Simulation summary

Task: estimate the r2SCAN ΔSCF on r2SCAN+rVV10 geometries result for a surface O atom (bonded to 3 La, and to Ta of the adsorbate; 0.2 Å below the adsorbate-free surface's top heavy atom) beside the adsorbed product of the step O-H* + O-Ta(NMe2)4* → (O)2Ta(NMe2)3* + HNMe2 (earlier: Ta(NMe2)5 binds at O-H and loses NMe2 as HNMe2) on (0001)-oriented hexagonal La2O3 with a hydroxylated surface carrying 10.0 OH sites per nm² (adsorbed at an areal density of 0.83/nm²) (remark: its lab check passed, but had no case like this; one of several forms of this termination; the surface is metastable, as it has a lower form; the substrate's O line converged slowly; the product may have lower forms; a little less sure, as it converged slowly).
Answer: O 1s chemical shift referenced to the substrate's own O 1s line 0.48 eV and final-state contribution to the O 1s core-level shift relative to the substrate peak 0.09 eV

Q: What does rev-vdW-DF2//r2SCAN+rVV10 give for the etch step (*Ge)(*Si)SiF2 + H(g) → (*Ge)SiHF2 + *Si• (H• breaking the Si-Si back bond; once the site has reacted with 1 F2) on (2×1)-reconstructed Si0.5Ge0.5(100) surface with each dimer atom terminated by one fluorine atom (at a site with one Si that starts bonded to F at 1.59, F at 1.59, Si at 2.34 and Ge at 2.38 Å, whose 2.34 Å bond breaks, 1.22 nm² cell) (remark: not checked against measurements; one random arrangement of the alloy)?
A: The energy change on forming the product from the separated reactants is -1.47 eV.

Q: What does r2SCAN+rVV10 give for the reaction Si-O + H2S → Si-SH + H-O of one molecule with one Si-O bond in OH-containing amorphous SiO2 (OH/Si molar ratio 1/6, cell composition Si36O75H6) (attack at the Si of one SiO4 unit, 1.61 Å bond taken as typical, leaving O shared by 2 Si with a bridging angle of 156°) (remark: barely checked against measurements; the glass is a bond-switching model; probably about 0.2 eV too low, to judge by coupled cluster on molecules)?
A: The transition-state energy relative to the gas-phase molecule and pristine glass is 2.25 eV and the E_TS − E(lowest state of the molecule beside the bond) is 2.47 eV.

Q: What does RPBE//rev-vdW-DF2 give for the reaction CoCp(CO)2* → CoCp(CO)* + CO* on Si-terminated CoSi2(111) precovered with 6.1 Co per nm² (slab area 1.49 × 10⁻¹⁴ cm² per cell)?
A: The saddle-point energy with respect to the gaseous reactant is -1.25 eV and the change in apparent activation energy relative to the clean surface, both measured from the gas phase is -2.35 eV.

Q: What does ωB97M-V/C-PCM//B3LYP-D4 give for Si–O bond cleavage in SiH(GeH3)2-OH (a cluster model of SiGe) by F⁻ in aqueous solution (with 3 extra explicit water molecules and 1 M etchant, via an associative route) (remark: this method missed its lab check; the change with temperature is unreliable; rough, as its top isn't a saddle)?
A: The lg(k/s⁻¹) per bond from Eyring theory at 80 °C and c(etchant) = 1 mol/L is -1.4.

Task: estimate the hybrid DFT (HSE06) result for isolated Al adatom on an unsupported 1T-SnS2 monolayer (remark: depends on the cell's size; the adatom has sunk in, nearly as a split interstitial; the same atoms are lower as another defect; a charge is only barely stable; such values missed their lab check).
Answer: trap level E_t − E_v (0/-) 2.46 eV, trap depth E_c − E_t (0/-) 0.06 eV and absolute (0/-1) transition level (vacuum level = 0) -4.98 eV

Task: estimate the optB88-vdW//rev-vdW-DF2 result for the reaction Al(N(CH3)2)3Cl* → Al(N(CH3)2)3* + Cl* on Al-terminated NiAl(100) (remark: this method puts whole depositions too far uphill).
Answer: energy of reaction with all species adsorbed separately -0.19 eV

Q: What does r2SCAN+rVV10 give for a C atom (in C4H10Ga; bonded to 3 H and C; one of 2 alike) of the adsorbed product of the step O-H* + GaEt3 → O-GaEt2* + C2H6 on hydroxylated α-Al2O3(0001) surface with 15.3 bridging OH groups per nm² (adsorbed at an areal density of 0.73/nm²) (remark: the product may have lower forms)?
A: The C–H bond length is 1.09 Å.

Q: What does ωB97X-D3(BJ) give for gaseous AsH(OiPr)2⁺ (doublet, cation of: diisopropoxyarsine)?
A: The As(center)–H(ligand) distance is 1.523 Å, the min. As-O distance (centre to ligand) is 1.697 Å, the longest center-to-ligand As–O distance is 1.714 Å, the smallest H–As–O bond angle is 101 °, the widest H–As–O angle is 109 ° and the bond angle ∠(O–As–O) is 105 °.

Task: estimate the r2SCAN+rVV10 result for the reaction Si-O + CH3OH → Si-OCH3 + H-O of one molecule with one Si-O bond in HfSiO4 glass (encounter complex before reaction at one typical 1.62 Å bond, first shell of attacked Si: 4 O, of departing O: 2 Si, angle at O 133°) (remark: a learned potential made the glass).
Answer: separation between the Si under attack and the departing O 1.63 Å, Si–O distance (attacked atom to the molecule's O) 4.82 Å, interatomic distance between the reacting molecule's O and the migrating H 0.98 Å and distance between the leaving O and the transferred H 5.13 Å

Task: estimate the DFT (r2SCAN) result for the Zr_{Si}–N_{O} center in α-quartz silicon(IV) oxide (lowest formation energy configuration for each q) (remark: not checked against measurements).
Answer: trap level E_t − E_v (2+/+) 0.73 eV

Q: What does PBE0-D3(BJ)//ωB97X-D3(BJ) give for the gas-phase ligand exchange SiH(CH3)2(N(CH3)2) + AlH3 → SiH2(CH3)(N(CH3)2) + AlH2(CH3) (remark: not checked against measurements)?
A: The singlet TS enthalpy relative to isolated reactants (T = 298 K) is 38.0 kJ/mol.